{"formula": "hydroxylated w-ZnO(0001) with a bridging OH coverage of 5.6 nm⁻²", "case": "O atom (in HO2; bonded to H and O, and to Zn of the surface; accepting an H bond from O, donating an H bond to O) of reacted H2O2 (split into HO2 (on Zn) and H (on O)), 0.92 nm⁻² coverage", "xc": "r²SCAN ΔSCF on r²SCAN+rVV10 geometries", "remark": "not checked against measurements; the slab has an unscreened polarization field; other products may be lower", "O 1s CLS vs. gaseous H2O2 (O site bonded to H and O) [eV]": -5.28, "O 1s initial-state CLS relative to the O bonded to H and O in the free H2O2 molecule [eV]": -2.35, "final-state (core-hole screening) contribution to ΔE_B(O 1s), ref. O bonded to H and O in gaseous H2O2 [eV]": -2.93}
{"formula": "low-density a-InGaZnO4 (ρ = 5.24 g/cm³)", "case": "O atom (neighbours Ga at 1.94 Å (which has 3 O), Zn at 1.95 Å (4 O), In at 2.04 Å (5 O); 2.61 Å from the defect) at an O vacancy with one H 2.1 Å away (charge -1; as H on metal; the missing O was bonded to 2 Ga and 1 Zn; the metals nearest to the vacant site are Ga at 1.4 Å, Ga at 1.4 Å, Zn at 1.9 Å, Ga at 3.8 Å and In at 3.8 Å)", "xc": "LAK ΔSCF on r²SCAN geometries", "remark": "not checked against measurements; a learned potential made the glass; metals trap two of the electrons, and in HSE06 such forms are almost never as stable as charge +1; without the cell's charged background, about 0.2 eV higher per unit of positive charge", "E_B(O 1s) − ⟨E_B(O 1s, defect-free film)⟩ [eV]": -0.48}
{"formula": "a-InGaO (In:Ga = 1:1)", "case": "O atom (of a hydroxyl; neighbours Ga at 1.94 Å (which has 4 O), In at 2.28 Å (6 O), In at 2.40 Å (4 O); H at 1.004 Å; 1.0 Å from the defect) at interstitial H (charge -1; as a hydroxyl; nearest metals Ga at 2.3 Å, Ga at 2.6 Å, In at 2.6 Å, Ga at 2.6 Å and In at 2.7 Å)", "xc": "r²SCAN ΔSCF", "remark": "a learned potential made the glass; metals trap two of the electrons, and in HSE06 such forms are almost never as stable as charge +1; includes a lasting rearrangement of the glass; without the cell's charged background, about 0.2 eV higher per unit of positive charge", "E_B(O 1s) − ⟨E_B(O 1s, defect-free film)⟩ [eV]": 1.49}
{"formula": "amorphous indium gallium zinc oxide with an atomic ratio of In:Ga:Zn = 1:4:1", "case": "O atom (neighbours Ga at 1.94 Å (which has 5 O), In at 2.13 Å (5 O), Ga at 2.15 Å (5 O), In at 2.18 Å (6 O); 2.41 Å from the defect) at an O vacancy holding one H (charge +1; as H on metal; the missing O was bonded to 1 In, 2 Ga and 1 Zn; nearest metals Ga at 1.8 Å, Zn at 2.1 Å, Ga at 2.3 Å, In at 2.4 Å and Ga at 3.5 Å)", "xc": "r²SCAN ΔSCF", "remark": "not checked against measurements; a learned potential made the glass; without the cell's charged background, about 0.2 eV higher per unit of positive charge", "E_B(O 1s) − ⟨E_B(O 1s, defect-free film)⟩ [eV]": 0.30}
{"formula": "a-InZnO (In:Zn = 1:3)", "case": "O atom (of a hydroxyl; neighbours Zn at 1.97 Å (which has 4 O), Zn at 2.00 Å (4 O), Zn at 2.05 Å (4 O); H at 1.017 Å; 1.02 Å from the defect) at two interstitial H from a split H2 (charge 0; as one H on metal and a hydroxyl; the metals nearest to either H are Zn at 1.6 Å, Zn at 2.3 Å, Zn at 2.4 Å, Zn at 2.4 Å and Zn at 2.6 Å)", "xc": "LAK ΔSCF on r²SCAN geometries", "remark": "a learned potential made the glass", "E_B(O 1s) − ⟨E_B(O 1s, defect-free film)⟩ [eV]": 2.14}
{"formula": "clean GaN(10-10)", "case": "O atom (bonded to O, and to Ga of the surface) of intact adsorbed O2, 1.01 nm⁻² coverage", "xc": "PBEsol ΔSCF on r²SCAN+rVV10 geometries", "remark": "not checked against measurements; less sure, as electrons probably drifted into a level that the hole pulls down", "oxygen 1s core-electron binding energy shift (ΔCEBE) from O bonded to 2 H in gaseous H2O [eV]": -3.84}
{"formula": "monoclinic HfO2", "sg": "P21/c", "case": "S on O's site next to interstitial H, charge +3, on the O site with 3 Hf at 2.04 to 2.14 Å, atom: O with 1 H at 0.98 Å, 3 Hf at 2.23 to 2.29 Å, 1 O at 2.55 Å and 1 S at 2.61 Å, 1.0 Å from the defect", "xc": "HSE06 ΔSCF on r²SCAN geometries", "remark": "such values missed their lab check", "ΔE_B(O 1s) relative to the same site in the perfect lattice [eV]": 2.56, "O 1s core-level binding energy shift relative to the average over O sites in the perfect crystal [eV]": 2.30}
{"formula": "amorphous indium gallium zinc oxide with an atomic ratio of In:Ga:Zn = 2:3:1", "case": "O atom (neighbours Ga at 1.81 Å (which has 3 O), Zn at 1.95 Å (4 O), In at 2.14 Å (5 O); 1.96 Å from the defect) at an O vacancy holding one H (charge +1; as H on metal; the missing O was bonded to 1 In, 2 Ga and 1 Zn; nearest metals Ga at 1.8 Å, Zn at 2.2 Å, In at 2.4 Å, Ga at 3.1 Å and Zn at 3.5 Å)", "xc": "LAK ΔSCF on r²SCAN geometries", "remark": "not checked against measurements; a learned potential made the glass; includes a lasting rearrangement of the glass; without the cell's charged background, about 0.2 eV higher per unit of positive charge", "E_B(O 1s) − ⟨E_B(O 1s, defect-free film)⟩ [eV]": -0.21}
{"formula": "hydroxylated hexagonal La2O3(0001) (10.0 OH/nm²)", "case": "surface O atom (bonded to 2 H and La; donating 2 H bonds to O; 0.5 Å above the adsorbate-free surface's top heavy atom) beside reacted acetylacetone (enol) (split into C5H7O2 (on La) and H (on O)), 0.83 nm⁻² coverage", "xc": "r²SCAN ΔSCF on r²SCAN+rVV10 geometries", "remark": "its lab check passed, but had no case like this; one of several forms of this termination; the surface is metastable, as it has a lower form; the substrate's O line converged slowly; other products may be lower; a little less sure, as it converged slowly", "O 1s binding energy shift relative to the substrate peak [eV]": 4.33, "final-state contribution to the O 1s core-level shift relative to the substrate peak [eV]": 2.12}
{"formula": "amorphous indium gallium zinc oxide with an atomic ratio of In:Ga:Zn = 1:1:2", "case": "O atom (neighbours Ga at 1.82 Å (which has 4 O), Zn at 1.93 Å (4 O), Ga at 1.93 Å (4 O); 2.91 Å from the defect) at an O vacancy (charge 0; the missing O was bonded to 2 In and 1 Ga; nearest metals Ga at 1.5 Å, In at 1.7 Å, In at 2.2 Å, Ga at 3.3 Å and Ga at 3.5 Å)", "xc": "r²SCAN ΔSCF", "remark": "not checked against measurements; a learned potential made the glass", "E_B(O 1s) − ⟨E_B(O 1s, defect-free film)⟩ [eV]": 0.19}
{"formula": "amorphous ZrO2 on amorphous Al2O3", "case": "O atom (bonded to 3 Zr at 2.06 to 2.11 Å; 3.5 Å from the defect's centre; 4.9 Å into the amorphous ZrO2 from the interface) at interstitial H (charge +1; 5.1 Å into the amorphous ZrO2 from the interface) in a stack", "xc": "PBEsol ΔSCF on HSE06 geometries", "remark": "atoms' shifts narrowly missed their lab check; one small model of the interface; includes a wider rearrangement of the stack", "O 1s core-level shift relative to the same atom in the defect-free structure [eV]": 0.03, "ΔE_B^initial(O 1s) vs. the same atom without the defect [eV]": 0.03, "ΔE_B^final(O 1s), screening term only, vs. the same atom without the defect [eV]": 0.00}
{"formula": "alpha-quartz SiO2", "sg": "P3221", "case": "Ge on Si's site next to interstitial Cu, charge +1, atom: O with 1 Si at 1.66 Å, 1 Ge at 1.79 Å and 1 Cu at 1.92 Å, 1.8 Å from the defect", "xc": "r²SCAN ΔSCF", "remark": "such values missed their lab check", "ΔBE(O 1s) vs. defect-free bulk [eV]": 1.52, "initial-state term of ΔE_B(O 1s) (defective minus perfect crystal) [eV]": 2.15, "final-state relaxation contribution to the O 1s BE shift from the perfect-lattice value [eV]": -0.63}
{"formula": "a-HfO2 on monolayer WSe2", "case": "O atom (bonded to 3 Hf at 1.97 to 2.20 Å; 5.0 Å from the defect's centre; 3.3 Å into the amorphous HfO2 from the interface) at a Se vacancy with added 2 F (charge -2; 1.2 Å into the monolayer WSe2 from the interface) in a stack", "xc": "PBEsol ΔSCF on HSE06+D3(BJ) geometries", "remark": "atoms' shifts narrowly missed their lab check; one small model of the interface", "O 1s core-level shift relative to the same atom in the defect-free structure [eV]": -0.72, "ΔE_B^initial(O 1s) vs. the same atom without the defect [eV]": -0.78, "ΔE_B^final(O 1s), screening term only, vs. the same atom without the defect [eV]": 0.06}
{"formula": "a-InZnO (In:Zn = 2:1)", "case": "O atom (of a hydroxyl; neighbours Zn at 1.98 Å (which has 4 O), Zn at 2.22 Å (5 O), In at 2.28 Å (6 O); H at 0.990 Å; 0.99 Å from the defect) at interstitial H (charge -1; as a hydroxyl; nearest metals Zn at 2.1 Å, Zn at 2.4 Å, In at 2.7 Å, In at 2.8 Å and In at 2.9 Å)", "xc": "r²SCAN ΔSCF", "remark": "a learned potential made the glass; it may ionize in a larger cell; metals trap two of the electrons, and in HSE06 such forms are almost never as stable as charge +1; without the cell's charged background, about 0.2 eV higher per unit of positive charge", "E_B(O 1s) − ⟨E_B(O 1s, defect-free film)⟩ [eV]": 1.10}
{"formula": "hydroxylated rutile SnO2(110) slab, 4.7 terminal OH and 4.7 μ-OH per nm²", "case": "O atom (in CH3O3S; bonded to S; accepting an H bond from O; one of 2 alike) of the adsorbed product of the step OH* + MeSO3H → O3SMe* + H2O, 0.78 nm⁻² coverage", "xc": "r²SCAN ΔSCF on r²SCAN+rVV10 geometries", "remark": "not checked against measurements; the product may have lower forms", "O 1s core-electron binding energy (CEBE) shift referenced to O attached to S in an isolated CH3SO3H molecule [eV]": -1.41, "initial-state part of the O 1s shift (relative to O bonded to S in gaseous MeSO3H) [eV]": -0.13, "final-state (screening) part of the O 1s shift (relative to O bonded to S in gaseous MeSO3H) [eV]": -1.28}
{"formula": "Al2O3 on Al0.25Ga0.75N(0001)", "case": "O atom (bonded to 2 Al at 1.77 Å and 1 Ga at 2.01 Å; 2.3 Å from the defect's centre; 0.9 Å into the amorphous Al2O3 from the interface at the Ga face (0001) of Al0.25Ga0.75N) at interstitial H (charge -1; 0.3 Å into the amorphous Al2O3 from the interface at the Ga face (0001) of Al0.25Ga0.75N) in a stack", "xc": "r²SCAN ΔSCF on HSE06 geometries", "remark": "atoms' shifts narrowly missed their lab check; one small model of the interface; the glass has partly ordered", "O 1s core-level shift relative to the same atom in the defect-free structure [eV]": -1.07}
{"formula": "HfO2-on-SiO2 dielectric stack on the (110) surface of silicon", "case": "O atom (bonded to 1 Si at 1.62 Å and 1 Hf at 2.06 Å with an angle of 137°; 2.1 Å from the defect's centre; 0.3 Å into the amorphous HfO2 from the SiO2/HfO2 interface nearest the channel's upper face) at an O vacancy (charge +2; 0.9 Å into the amorphous HfO2 from the SiO2/HfO2 interface nearest the channel's upper face) in a stack", "xc": "HSE06 ΔSCF", "remark": "atoms' shifts narrowly missed their lab check; one small model of the interface; includes a wider rearrangement of the stack", "O 1s core-level shift relative to the same atom in the defect-free structure [eV]": 0.09}
{"formula": "Ge(001) with an overlayer of GeO2", "case": "O atom (bonded to 1 H at 0.96 Å and 1 Ge at 1.73 Å with an angle of 117°; bonded to the added H; 2.0 Å into the amorphous GeO2 from the interface) at interstitial H (charge -1; 2.6 Å into the amorphous GeO2 from the interface) in a stack", "xc": "HSE06 ΔSCF", "remark": "atoms' shifts narrowly missed their lab check; one small model of the interface; atoms move off their sites; the H stays a proton, with its electrons on the stack's own atoms", "O 1s core-electron binding energy shift (ΔCEBE), zeroed at the interior average of the amorphous GeO2 film without the defect [eV]": 0.28}
{"formula": "Ga2O3 in the amorphous phase", "case": "O atom (of a hydroxyl; neighbours Ga at 1.89 Å (which has 4 O), Ga at 1.92 Å (4 O); H at 0.973 Å; 0.97 Å from the defect) at interstitial H (charge +1; as a hydroxyl; nearest metals Ga at 2.4 Å, Ga at 2.5 Å, Ga at 2.7 Å, Ga at 3.0 Å and Ga at 3.5 Å)", "xc": "r²SCAN ΔSCF", "remark": "a learned potential made the glass; includes a lasting rearrangement of the glass; without the cell's charged background, about 0.2 eV higher per unit of positive charge", "E_B(O 1s) − ⟨E_B(O 1s, defect-free film)⟩ [eV]": 1.64}
{"formula": "amorphous In-Ga oxide (In:Ga = 1:5)", "case": "O atom (of a hydroxyl; neighbours Ga at 1.87 Å (which has 5 O), In at 2.19 Å (6 O); H at 1.040 Å; 1.04 Å from the defect) at interstitial H (charge +1; as a hydroxyl; nearest metals Ga at 2.3 Å, Ga at 2.5 Å, In at 2.5 Å, Ga at 2.6 Å and Ga at 3.0 Å)", "xc": "HSE06 ΔSCF on r²SCAN geometries", "remark": "a learned potential made the glass; without the cell's charged background, about 0.2 eV higher per unit of positive charge", "E_B(O 1s) − ⟨E_B(O 1s, defect-free film)⟩ [eV]": 0.16}
{"formula": "rhombohedral lanthanum aluminum oxide", "sg": "R-3c", "case": "defect pair of a substitutional silicon impurity at the aluminum site and a vacant aluminum site, charge -2, atom: O with 1 Si at 1.71 Å and 4 La at 2.46 to 2.72 Å, 1.7 Å from the defect", "xc": "HSE06 ΔSCF on r²SCAN geometries", "remark": "such values missed their lab check", "ΔBE(O 1s) vs. defect-free bulk [eV]": -0.41}
{"formula": "Al2O3/GaN(0001) interface", "case": "O atom (bonded to 3 Al at 1.78 to 1.85 Å; 3.5 Å from the defect's centre; 1.4 Å into the amorphous Al2O3 from the interface at the N face (000-1) of GaN) at an N dangling bond (backed by three Ga) with O in place of the N (charge 0; 1.2 Å into the GaN from the interface at the N face (000-1) of GaN) in a stack", "xc": "PBEsol ΔSCF on HSE06 geometries", "remark": "atoms' shifts narrowly missed their lab check; one small model of the interface; the glass has partly ordered", "O 1s core-level shift relative to the same atom in the defect-free structure [eV]": -0.05, "ΔE_B^initial(O 1s) vs. the same atom without the defect [eV]": -0.10, "ΔE_B^final(O 1s), screening term only, vs. the same atom without the defect [eV]": 0.05}
{"formula": "amorphous indium gallium zinc oxide with an atomic ratio of In:Ga:Zn = 2:1:3", "case": "O atom (neighbours Ga at 1.84 Å (which has 4 O), Ga at 1.86 Å (5 O), Zn at 1.92 Å (3 O); 2.78 Å from the defect) at interstitial H (charge -1; as H on metal; nearest metals Zn at 1.6 Å, Zn at 1.7 Å, Ga at 2.5 Å, Zn at 2.5 Å and Ga at 3.0 Å)", "xc": "r²SCAN ΔSCF", "remark": "not checked against measurements; a learned potential made the glass; usually not the lowest form at this charge; without the cell's charged background, about 0.2 eV higher per unit of positive charge", "E_B(O 1s) − ⟨E_B(O 1s, defect-free film)⟩ [eV]": 0.22}
{"formula": "cubic yttrium(III) oxide", "sg": "Ia-3", "case": "defect pair of a substitutional aluminum impurity at the yttrium site and a vacant oxygen site, charge +2, on the Y site with 6 O at 2.25 to 2.33 Å, atom: O with 1 Al at 1.85 Å and 3 Y at 2.30 to 2.62 Å, 1.9 Å from the defect", "xc": "r²SCAN ΔSCF", "remark": "such values missed their lab check", "ΔBE(O 1s) vs. defect-free bulk [eV]": 1.13, "initial-state term of ΔE_B(O 1s) (defective minus perfect crystal) [eV]": 1.06, "final-state relaxation contribution to the O 1s BE shift from the perfect-lattice value [eV]": 0.07}